DFT results

Formula; Symmetry; System; Theory; Remark; Result
In2CaBa2P4 (001) surface; C2/m; outermost layer Ba, subsurface P; r2SCAN+rVV10; The ionisation energy lies outside the usual range, so it may be wrong; surface relaxation Δz of the outer Ba atoms (relative to the slab center, outward positive) -0.46 Å
ordered In0.5Al0.5P (001) surface; P-4m2; outermost layer half a layer of In, subsurface P; DFT-r2SCAN; -; surface relaxation Δz of the outer In atoms (relative to the slab center, outward positive) -1.10 Å
SnDy3C (111) surface; Pm-3m; outermost layer half a layer of C, subsurface Dy3Sn; DFT-r2SCAN; -; surface relaxation Δz of the outer C atoms (relative to the slab center, outward positive) -0.37 Å
TiCuGe; Pnma; (210) surface, ending in Ge over Ti; DFT-r2SCAN; -; surface relaxation Δz of the outer Ge atoms (relative to the slab center, outward positive) 0.04 Å
Ba3InB3O9 (31-42) surface; R-3; outermost layer Ba (out of Ba3B3O3), subsurface O, half a layer of O, half a layer of O, Ba2B3O3 (out of Ba3B3O3) and 3 O; DFT-r2SCAN; -; surface relaxation Δz of the outer Ba atoms (relative to the slab center, outward positive) -0.11 Å
C8H4ClN2OTl (012) surface; P21/c; outermost layer H, subsurface 2 H (out of TlH2), Tl (out of TlH2) and C; r2SCAN+rVV10; -; surface relaxation Δz of the outer H atoms (relative to the slab center, outward positive) 0.01 Å
CaAuSb; P63mc; (10-10) surface, ending in half a plane of Ca over AuSb; DFT-r2SCAN; -; surface relaxation Δz of the outer Ca atoms (relative to the slab center, outward positive) -0.53 Å
RuTi3O8 (101) surface; Immm; outermost layer half a layer of O, subsurface half a layer of RuO2, half a layer of O and Ti; DFT-r2SCAN; -; surface relaxation Δz of the outer O atoms (relative to the slab center, outward positive) -0.09 Å
Zn3Pt4Mn (114) surface; I4/mmm; outermost layer Zn3Pt4Mn, subsurface Zn3Pt4Mn; DFT-r2SCAN; -; "surface relaxation Δz of the outer Zn atoms (relative to the slab center, outward positive) 0.07 Å; surface relaxation Δz of the outer Pt atoms (relative to the slab center, outward positive) -0.10 Å; surface relaxation Δz of the outer Mn atoms (relative to the slab center, outward positive) 0.08 Å"
AuBe5-type Cu5Lu (100) surface; -; outermost layer half a layer of Cu, subsurface 2 Cu; DFT-r2SCAN; -; surface relaxation Δz of the outer Cu atoms (relative to the slab center, outward positive) -0.46 Å
ordered Ba0.5Sr0.5Mg (110) surface; Fm-3m; outermost layer BaSrMg2, subsurface BaSrMg2; DFT-r2SCAN; -; "surface relaxation Δz of the outer Ba atoms (relative to the slab center, outward positive) 0.14 Å; surface relaxation Δz of the outer Mg atoms (relative to the slab center, outward positive) -0.28 Å; surface relaxation Δz of the outer Sr atoms (relative to the slab center, outward positive) -0.09 Å"
NiZr5Sb3 (10-10) surface; P63/mcm; outermost layer Sb, subsurface Zr; DFT-r2SCAN; -; surface relaxation Δz of the outer Sb atoms (relative to the slab center, outward positive) 0.11 Å